Calculated properties

the reaction hfac* + NH3* → Hhfac* + NH2* on Rh(111), Hhfac: hexafluoroacetylacetone (enol), hfac: hexafluoroacetylacetonate
functional: optB88-vdW//rev-vdW-DF2
remark: the same calculation in rev-vdW-DF2 missed its lab check; a lower minimum lies just before the saddle
activation energy Ea (reference: reactants adsorbed separately): 0.83 eV

the reaction CH3CH* + O* → CH3C* + OH* on Ir(211)
functional: RPBE//rev-vdW-DF2
activation energy Ea (reference: reactants adsorbed separately): 2.11 eV

the reaction MoCl4* + Al* → MoCl3* + AlCl* on Mo(110)
functional: RPBE//rev-vdW-DF2
remark: the saddle is only one stage's, and another may be higher; DFT didn't follow the whole path
activation energy Ea (reference: reactants adsorbed separately): 0.61 eV

surface step NH3* + Br* ⟶ NH2* + HBr* on C54-type TiSi2(111) terminated by Si
functional: rev-vdW-DF2
remark: this method missed its lab check
activation energy Ea (reference: reactants adsorbed separately): 1.14 eV